First-principles data

triclinic HgGa$_{2}$Se$_{3}$Te (No. 1), Ag$_{\mathrm{Hg}}$ center, 1 in 5 | r2SCAN | energy of substitution 0.83 eV
monoclinic ordered Sn$_{0.3}$Ge$_{0.6}$Si$_{0.1}$ (No. 8), Pb$_{\mathrm{Sn}}$ center (site 1 of 3), 1 in 9 | PET-OMAD-S (machine-learned potential) | energy of substitution 0.60 eV
Ga2Al2PAs3 (Amm2), In substituting for Al (next to 2 As and 2 P), 1 in 8 | optB88-vdW (remark: doubtful: it includes the strain energy of another functional's geometry) | energy of substitution 0.97 eV
orthorhombic Sc$_{5}$Ga$_{2}$Te (No. 69), Si$_{\mathrm{Ga}}$ center, 1 in 8 | LDA (remark: doubtful: it includes the strain energy of another functional's geometry) | energy of substitution -0.61 eV
tetragonal Sc$_{6}$ZnSnN$_{8}$ (No. 111), Y$_{\mathrm{Sc}}$ center (site 2 of 3), 1 in 12 | BEEF-vdW | energy of substitution 0.49 eV
cubic Ti$_{4}$Ni$_{2}$O (No. 227), F$_{\mathrm{O}}$ center, 1 in 4 | r2SCAN | energy of substitution 2.14 eV
triclinic Cd$_{2}$Hg$_{3}$Zn$_{2}$Te$_{7}$ (No. 1), Au$_{\mathrm{Hg}}$ center (site 3 of 3), 1 in 6 | PBEsol | energy of substitution 0.70 eV
β-germanium nitride (No. 176), Te$_{\mathrm{Ge}}$ center, 1 in 12 | HSE06 | energy of substitution 5.36 eV
trigonal Sn$_{2}$PtS$_{2}$Se$_{4}$ (No. 156), P$_{\mathrm{S}}$ center (next to 3 Pt), 1 in 8 | HSE06 (remark: doubtful: it includes the strain energy of another functional's geometry) | energy of substitution 0.88 eV
tetragonal Mg$_{3}$NbIr$_{4}$ (No. 123), Sn$_{\mathrm{Mg}}$ center (site 3 of 3), 1 in 12 | r²SCAN+SOC (remark: doubtful: it includes the strain energy of another functional's geometry) | energy of substitution 0.16 eV
orthorhombic La$_{3}$Rh$_{2}$Ag$_{2}$Ge$_{4}$ (No. 71), Pt$_{\mathrm{Ag}}$ center, 1 in 6 | r²SCAN+SOC (remark: doubtful: it includes the strain energy of another functional's geometry) | energy of substitution -1.73 eV
tetragonal MgAg$_{2}$SnSe$_{4}$ (No. 82), Pb$_{\mathrm{Sn}}$ center, 1 in 4 | LDA+SOC | energy of substitution 0.85 eV
orthorhombic GeF$_{2}$ (germanium difluoride) (No. 19), Cu$_{\mathrm{Ge}}$ center, 1 in 8 | rVV10 | energy of substitution 2.34 eV
tetragonal AgSn$_{2}$ (No. 139), Ga$_{\mathrm{Sn}}$ center, 1 in 18 | r2SCAN | energy of substitution 0.05 eV
hexagonal delafossite YCuO$_{2}$, Li$_{\mathrm{Cu}}$ center, 1 in 8 | r²SCAN+D3(BJ) (remark: doubtful: it includes the strain energy of another functional's geometry) | energy of substitution -2.09 eV
beta-PbO2 (P42/mnm), Cl substituting for O, 1 in 16 | MACE-MPA-0 (machine-learned potential) | energy of substitution 0.56 eV